| formula | space group | system | experimental value | functional | result |
|---|---|---|---|---|---|
| Ga<sub>3</sub>InSe<sub>4</sub> | Pm, monoclinic | - | - | hybrid DFT (HSE06) | theoretical band gap 1.68 eV |
| (101) Au<sub>2</sub>SrF<sub>8</sub> surface | I422, tetragonal | - | - | DFT (r2SCAN) | semilocal ionisation energy 9.19 eV; semilocal electron affinity 6.45 eV |
| (11-24) NiLaSb surface | P6<sub>3</sub>/mmc, hexagonal | no spin | - | DFT (r2SCAN) | work function 3.12 eV |
| Ti<sub>6</sub>BAs<sub>2</sub> | P-62m, hexagonal | - | - | DFT (r2SCAN) | volume 14.8 Å³/atom |
| (01-12) Si<sub>19</sub>Te<sub>8</sub> surface | R3c, rhombohedral | - | - | DFT (r2SCAN) | surface energy 0.68 J/m2 |
| ZnO | - | - | electronic permittivity 3.75 (wurtzite) | DFT (r2SCAN) | electronic permittivity by r2SCAN 4.37 |
| rutile TiO<sub>2</sub> | - | interstitial Ni (Ni<sub>i</sub>) | - | DFT (r2SCAN) | volume that one added Ni atom takes up 11.4 Å³; change of the cell's net moment with one Ni atom added 2.56 μB |
| CuPtBa<sub>2</sub> | Amm2, orthorhombic | - | - | DFT (r2SCAN) | formation energy -0.47 eV/atom |